{"formula": "CoPt₅", "sg": "No. 123", "xc": "DFT-PBEsol", "total magnetic moment per atom [Bohr magnetons per atom]": 0.46}
{"formula": "MgHF", "sg": "Pmn21", "xc": "TASK", "onset energy of strong light absorption (abs. coeff. 10/μm) [eV]": 8.033, "reflectance at 589 nm [%]": 3.260, "optical constant n at 589 nm": 1.441, "extinction coefficient at 589 nm": 0.000, "optical constant n at 193 nm": 1.602, "extinction coefficient at 193 nm": 0.000}
{"formula": "InPbGaF₆", "sg": "No. 149", "case": "using the InCdGaF₆ cell parameters", "xc": "vdW-DF-cx", "calculated band gap [eV]": 3.07}
{"formula": "La₂Pd₆In", "sg": "No. 164", "xc": "SevenNet-0 (machine-learned potential)", "enthalpy of formation [eV atom⁻¹]": -0.73}
{"formula": "CI₃F", "sg": "No. 62", "case": "at 3 GPa", "xc": "HSE06+D3(BJ)", "remark": "doubtful", "electron effective mass [m_e]": 1.39}
{"formula": "Fe6Co2Pt3Ni", "sg": "Amm2", "case": "+2.25% biaxial strain in the (100) plane, other dimensions held", "xc": "EAM (force field)", "E_strain [meV per atom]": 12.53, "half-trace of the in-plane stress tensor (compression negative) [GPa]": 7.155}
{"formula": "MgTaCo₄Ga₂", "sg": "No. 123", "xc": "DFT-r2SCAN", "volume per atom [Å³/atom]": 12.5}
{"formula": "Mg₂PbZn₂Te₅", "sg": "No. 119", "xc": "DFT-r2SCAN", "volume per atom [Å³/atom]": 34.0}